Computed values

Within rev-vdW-DF2, NiI2* on NiSi(010) (Ni/Si termination, cell with b < a < c) is found to have a closest Ni(ads)–Si(surf) contact of 2.20 Å, a nearest-neighbour distance from adsorbate Ni to surface Ni of 2.56 Å, a closest I(ads)–Ni(surf) contact of 2.69 Å and a longest intra-adsorbate Ni-I bond length of 2.52 Å.